When the band of the bend of NH bonded to Hf and Si (one mode per cell) at the reacting site after the step N-H* + HfCp(NMe2)3 → N-Hf(C5H5)(NMe2)2* + HNMe2 on (0001) surface of β-Si3N4 bearing 6.0 NH2 and 6.0 NH per square nanometer (slab model with a cell area of 1.5 nm²) is calculated with rev-vdW-DF2 (remark: such values missed their lab check in r2SCAN+rVV10; the product may have lower forms), the harmonic wavenumber is 1097 cm^-1. We ran r2SCAN on an O atom (bonded to 2 In and 2 Zn at 2.02 to 2.30 Å) in a-InGaZnO (In:Ga:Zn = 1:1:4) (quenched structure 2, no defects) (remark: such values missed their lab check; a learned potential made the glass; the sign means little, as η is near 1) and found that its nuclear quadrupole coupling constant C_Q of ¹⁷O is 3.19 MHz and its EFG asymmetry parameter η is 0.97. When the elementary step cyclo[CCHCH(O)CHCHCH]* + O* -> cyclo[CCCH(O)CHCHCH]* + OH* on the Rh(211) surface is calculated with r2SCAN+rVV10//rev-vdW-DF2 (remark: the same calculation in rev-vdW-DF2 missed its lab check; the slab's lower magnetic state isn't used), the ETS − EIS, with the reactants adsorbed separately as the initial state is 1.35 eV. When the gas-phase dissociative ionization e⁻ + RhCp(NMe3) → Rh(NMe3)⁺ + Cp + 2 e⁻ is calculated with r2SCAN-D4//ωB97X-D3(BJ) (remark: not checked against measurements; a ground state's spin is unsure), the minimum energy thermochemically required for the reaction at 0 K is 9.21 eV. We ran RPBE + a Boltzmann size-effect model on A15 Mo3Ge (Fuchs–Sondheimer p = 0, no grain-boundary scattering, averaged over orientations) (remark: not checked against measurements; its bulk resistivity comes from a calculation that missed its lab check) and found that its thin-film resistivity at 295 K and 5 nm thickness is 26.0 μΩ cm, its thin-film resistivity at 295 K and 10 nm thickness is 21.3 μΩ cm, its thin-film resistivity at 295 K and 20 nm thickness is 18.9 μΩ cm and its thin-film resistivity at 295 K and 50 nm thickness is 17.6 μΩ cm. When an O atom (bonded to 2 In and 2 Zn; 3.76 Å from the defect) at interstitial H (charge +1; as a hydroxyl; nearest metals Ga at 2.5 Å, Zn at 2.6 Å, In at 2.7 Å, In at 2.9 Å and In at 3.1 Å) in amorphous In-Ga-Zn oxide (In:Ga:Zn = 3:1:1) is calculated with HSE06 on r2SCAN geometries (remark: such values missed their lab check; a learned potential made the glass), the nuclear quadrupole coupling constant C_Q of ¹⁷O is -4.71 MHz. We ran r2SCAN+rVV10//rev-vdW-DF2 on the reaction Ru(acac)2(CO)2(g) + 9 O2(g) → Ru(s) + 12 CO2(g) + 7 H2(g) (acac: acetylacetonate) (remark: this method missed its lab check, putting depositions too far uphill) and found that its E_elec(products) − E_elec(reactants) is -33.02 eV, its reaction free energy at 200 °C with each gas at 1 bar is -39.23 eV, its reaction free energy at 300 °C with each gas at 1 bar is -40.29 eV and its reaction free energy at 400 °C with each gas at 1 bar is -41.36 eV. When a surface Al atom (bonded to 6 Ru and 4 Al, and to N of the adsorbate; level with the adsorbate-free surface's top heavy atom) beside intact adsorbed pyrrole on clean RuAl(110) slab (θ = 1.00 nm⁻²) is calculated with PBEsol ΔSCF on r2SCAN+rVV10 geometries (remark: its lab check passed, but had no case like this), the ΔBE(Al 2p3/2) vs. the substrate peak is 0.61 eV.